First-principles data

PBEsol+DMFT run on FeMgO6Sn2 (R3), neutral Sn vacancy defect (site 1 of 2), 40-atom simulation cell finished: largest paramagnetic-state d-shell local moment at long times = 4.737 Bohr magnetons, maximum equal-time d-shell moment = 4.761 Bohr magnetons
PBEsol+DMFT run on N2Ti2WZr (Amm2), (010) face, 3.5-Å-thick slab finished: largest paramagnetic-state d-shell local moment at long times = 0.125 Bohr magnetons, maximum equal-time d-shell moment = 1.534 Bohr magnetons, quasiparticle mass enhancement = 1.098
PBEsol+DMFT run on Co2MnMo (P4/mmm) finished: largest paramagnetic-state d-shell local moment at long times = 0.988 Bohr magnetons, maximum equal-time d-shell moment = 2.194 Bohr magnetons
PBEsol+DMFT run on B2CoN2NiY2 (P-4m2) finished: largest paramagnetic-state d-shell local moment at long times = 0.090 Bohr magnetons, maximum equal-time d-shell moment = 1.420 Bohr magnetons
PBEsol+DMFT run on F6GaNi (R-3) finished: largest paramagnetic-state d-shell local moment at long times = 2.815 Bohr magnetons, maximum equal-time d-shell moment = 2.844 Bohr magnetons
PBEsol+DMFT run on Cr2GeSe6V (R3), Pb on the Cr site (site 2 of 2), sublattice concentration 1/8 finished: largest paramagnetic-state d-shell local moment at long times = 3.370 Bohr magnetons, maximum equal-time d-shell moment = 3.585 Bohr magnetons
PBEsol+DMFT run on C3Ca4Fe4NP4 (I4mm) finished: largest paramagnetic-state d-shell local moment at long times = 0.797 Bohr magnetons, maximum equal-time d-shell moment = 1.857 Bohr magnetons, quasiparticle mass enhancement = 1.936
PBEsol+DMFT run on CrFe4Ir (F-43m), Co on the Ir site, sublattice concentration 1/4 finished: largest paramagnetic-state d-shell local moment at long times = 3.532 Bohr magnetons, maximum equal-time d-shell moment = 3.804 Bohr magnetons
PBEsol+DMFT run on HfWTi2O8 (Cmmm), neutral Ti vacancy, 24-atom cell finished: largest paramagnetic-state d-shell local moment at long times = 0.000 Bohr magnetons, maximum equal-time d-shell moment = 1.192 Bohr magnetons
PBEsol+DMFT run on orthorhombic CuGeO3 (Pmma), Sb on the Ge site, with 25% antimony (remark: not the ground state) finished: largest paramagnetic-state d-shell local moment at long times = 0.879 Bohr magnetons, maximum equal-time d-shell moment = 0.955 Bohr magnetons
PBEsol+DMFT run on Co2FeSb2Sc (Pmn2_1) finished: largest paramagnetic-state d-shell local moment at long times = 2.473 Bohr magnetons, maximum equal-time d-shell moment = 2.713 Bohr magnetons
PBEsol+DMFT run on NbCo5 (F-43m) finished: largest paramagnetic-state d-shell local moment at long times = 1.380 Bohr magnetons, maximum equal-time d-shell moment = 1.781 Bohr magnetons